Calculated properties

Formula & System & Theory & Result \\
\hline
product complex of the gas-phase ligand exchange Rh(hfac)(CO)2 + SiH(CH3)3 → RhH(CO)2 + Si(CH3)3(OC(CF3)(CHC(CF3)(O))) & singlet; hfac: hexafluoroacetylacetonate & ωB97X-D3(BJ) & Rh–O distance (bond broken in the reaction) 2.16 Å; Rh–O Mayer BO (bond cleaved in the reaction) 0.20; Si–H distance (bond broken in the reaction) 3.67 Å; Si–H Mayer BO (bond cleaved in the reaction) 0.00; Rh-H internuclear distance for the bond formed in going from reactants to products 1.61 Å; MBO of the Rh–H bond that forms in the reaction 0.79 \\
the gas-phase ligand exchange Rh(hfac)(CO)2 + SiH3N(CH3)2 → Rh(N(CH3)2)(CO)2 + SiH3OC(CF3)(CHC(CF3)(O)) & hfac: hexafluoroacetylacetonate & ωB97X-D3(BJ) & reacting Rh-O bond length in reactant 1 2.05 Å; Mayer's bond order for the reacting rhodium-oxygen bond in the first-listed reactant 0.74; Hirshfeld charge of Rh in the first reactant 0.25 e; d(Si–N) of the reacting bond in the second reactant 1.72 Å; Mayer's bond order for the reacting silicon-nitrogen bond in the second-listed reactant 1.11; charge on the silicon centre in the second reactant by Hirshfeld partitioning 0.34 e \\